First-principles data

When the (11-20) surface of Ga3Co4Mg (R-3m, No. 166) (film 8.1 angstroms in thickness) is calculated with DFT (r2SCAN), the work function is 4.61 eV.